DFT-HSE06 gives the sulfur–lithium complex (S_N–Li_Ga) in GaN (charge 0, spin 1/2, about Cs symmetry, nucleus: Ga with 4 N at 1.92 to 1.97 Å, 1.97 Å from the atom with the most spin) (remark: the isotropic part lacks core polarization) a ⁶⁹Ga isotropic hyperfine coupling of -94.3 MHz and a ⁶⁹Ga anisotropic hyperfine parameter b (A∥ = a + 2b) of 3.34 MHz.
PBEsol on HSE06 geometries gives the tin–carbon complex (Sn_Ga–C_O) in beta-Ga₂O₃ (charge 0, spin 1/2, on the Ga site with 6 O at a mean 2.00 Å and the O site with 3 Ga at a mean 1.87 Å, about Cs symmetry, nucleus: Ga with 3 O at 1.86 to 1.89 Å and 1 C at 1.87 Å, 1.87 Å from the atom with the most spin, mean of 2 alike) (remark: this charge is never the stable one; the isotropic part lacks core polarization) a ⁶⁹Ga isotropic hyperfine coupling of -154 MHz and a ⁶⁹Ga anisotropic hyperfine parameter b (A∥ = a + 2b) of 5.56 MHz.
DD-PBE0 on HSE06 geometries predicts that N on P's site next to Si on Ga's site in zinc-blende GaP in F-43m (charge 0, spin 1/2, about Cs symmetry, nucleus: Ga with 4 P at 2.36 to 2.38 Å, 7.37 Å from the atom with the most spin, mean of 2 alike) (remark: probably depends on the cell's size; the isotropic part lacks core polarization) has a ⁶⁹Ga isotropic hyperfine coupling of 118 MHz and a ⁶⁹Ga anisotropic hyperfine parameter b (A∥ = a + 2b) of 2.63 MHz.
DD-PBE0 on HSE06 geometries gives the hydrogen–nitrogen complex (Hᵢ–N_As) in AsGa (charge 0, spin 1/2, about C3v symmetry, nucleus: Ga with 1 H at 2.19 Å and 3 As at 2.43 Å, with the most spin) (remark: the isotropic part lacks core polarization) a ⁶⁹Ga isotropic hyperfine coupling of 1067 MHz and a ⁶⁹Ga anisotropic hyperfine parameter b (A∥ = a + 2b) of 91.6 MHz.